{"formula": "La₃Rb₃S₃Te₂Se", "sg": "Cm", "xc": "r²SCAN", "hole mass (harmonic mean over directions) [m_e]": 0.775}
{"formula": "ordered In₀.₈Al₀.₂P₀.₈As₀.₂", "sg": "I4̄m2", "xc": "r²SCAN+rVV10", "hole mass (harmonic mean over directions) [m_e]": 0.200}
{"formula": "calcium tin oxide (CaSn₂O₅)", "sg": "C2/c", "xc": "r²SCAN+D3(BJ)-ATM", "hole mass (harmonic mean over directions) [m_e]": 2.253}
{"formula": "SnGaInSrO₆", "sg": "R3", "xc": "PBEsol", "remark": "doubtful", "hole mass (harmonic mean over directions) [m_e]": 3.190}
{"formula": "ordered ScOCl₀.₅Br₀.₅", "sg": "P4mm", "xc": "HSE06", "remark": "doubtful", "hole mass (harmonic mean over directions) [m_e]": 0.953}
{"formula": "ordered AgIn₀.₅Ga₀.₅S₀.₅Se₁.₅", "sg": "P1", "xc": "r²SCAN", "hole mass (harmonic mean over directions) [m_e]": 0.291, "highest zone-centre vibration of the computed cell [cm⁻¹]": 325.9, "energy of mixing from Ag2In2SSe3 and Ag2Ga2SSe3 in the C2 structure [meV/atom]": 0.706}
{"formula": "calcium molybdenum oxide (Ca₂MoO₅)", "sg": "C2", "xc": "HSEsol", "remark": "doubtful", "hole mass (harmonic mean over directions) [m_e]": 2.230}
{"formula": "CdHg2Zn2S5", "sg": "R3m", "xc": "mTASK", "hole mass (harmonic mean over directions) [m_e]": 0.468}
{"formula": "Sn₃As₂P", "sg": "C2/m", "xc": "SCAN+rVV10", "remark": "doubtful: the gap is so narrow that the bands may be inverted", "hole mass (harmonic mean over directions) [m_e]": 0.140}
{"formula": "Ga₂CuAuTe₃Se", "sg": "Cm", "xc": "HISS", "hole mass (harmonic mean over directions) [m_e]": 0.175, "energy of mixing from AuCuGa2Te4 and AuCuGa2Se4 in the I-42m structure [meV/atom]": 12.07}
{"formula": "SnB₂O₃Cl₂", "sg": "P31m", "xc": "r²SCAN+rVV10", "remark": "doubtful", "hole mass (harmonic mean over directions) [m_e]": 1.198}
{"formula": "Cu2Ga2S3Se", "sg": "Cm", "xc": "vdW-DF-C09", "remark": "doubtful: the gap is so narrow that the bands may be inverted", "hole mass (harmonic mean over directions) [m_e]": 0.563}